Simulation summary

| crystal | space group | case | functional | remark | result |
|---|---|---|---|---|---|
| (010) Li2SbNbO6 surface | Amm2 | thickness t = 6.6 Å | DFT (PBEsol) | - | valence band maximum below the vacuum level 7.82 eV |
| D023 zirconium trialuminide | I4/mmm | - | rev-vdW-DF2 | - | density of states N(E) averaged over approximately EF ± 0.4 eV 0.270 states/eV per atom |
| RhCuAg2 | Cmmm | - | revTPSS | - | density of states N(E) averaged over approximately EF ± 0.4 eV 0.653 states/eV per atom |
| (11-20) GaAlNP surface | P3m1 | thickness t = 7.0 Å | r2SCAN meta-GGA | - | valence band maximum below the vacuum level 5.43 eV |
| (010) TiIrSi2 surface | Pmc21 | thickness t = 13.9 Å | r2SCAN meta-GGA | - | density of states N(E) averaged over approximately EF ± 0.2 eV 0.565 states/eV per atom |
| W2Mo3 | - | (100) film, about 13 Å thick ({211} on the underlying cubic axes) | DFT (PBEsol) | - | work function Φ 4.20 eV |
| GeSiO4 | P21 | (001) surface, 21.1 Å film | DFT (PBEsol) | - | mean distance to the closest neighbouring atom 1.653 Å; extent of the slab's atomic coordinates along the surface normal 20.65 Å; shortest interatomic distance 1.619 Å |
| Fe2Co6PdPtNi6 | I4mm | - | AM05 | doubtful: it includes the strain energy of another functional's geometry | E_mix (ref. FeCo3PtNi3 and FeCo3PdNi3, both P4mm) -2.050 meV atom⁻¹ |
| Al6N5P | Cm | neutral aluminum vacancy (site 2 of 6), supercell size: 36 atoms | SCAN | - | total magnetization of the cell 1 μB; largest atomic spin magnetic moment 0.499 μB |
| Na3LiS4 | P-6m2 | - | vdW-DF | - | harmonic average of the effective mass of holes over crystal directions 0.946 m0 |
| Ge2BiSbTeSe4 | Cm | - | DFT-LDA | - | formation energy -0.15 eV per atom |
| Sc3CuS3Te2 | P-62m | - | MACE-MPA-0 (machine-learned potential) | - | elastic stiffness coefficient c44 2.96 GPa; largest normal-mode wavenumber at the simulation cell's Brillouin-zone center 358.9 1/cm; Hill-averaged Poisson ratio 0.446 |